Computed values

compound; case; theory; remark; result
Mn 6-mer on Si(111) with a complete CH3 termination of one CH3 on every top Si atom; most stable structure located, not reacted with the substrate; r2SCAN+rVV10; "this method missed its lab check; may include a change of the surface itself; rests on an intact structure that is metastable against reacting with the surface; its magnetic state differs between methods"; "mean adsorption energy per atom relative to free atoms (positive = exothermic) 1.39 eV; energy cost of dividing into two surface-bound clusters with 3 and 3 atoms 3.42 eV"
Nb5 cluster adsorbed on monolayer WS2; most stable structure located, not reacted with the substrate; rev-vdW-DF2; "the same calculation in r2SCAN+rVV10 missed its lab check; the program warned about an electronic state"; mean adsorption energy per atom relative to free atoms (positive = exothermic) 4.93 eV